| Compound | Symmetry | Case | Functional | Theoretical widest DOS gap near the Fermi level EF [eV] | Theoretical energy gap between occupied and unoccupied states [eV] |
|---|---|---|---|---|---|
| Cd5S2SeTe2 | Cm | I substituting for S (site 2 of 2), 1 in 6 | r²SCAN+D3(BJ)-ATM | 0.572 | 0.000 |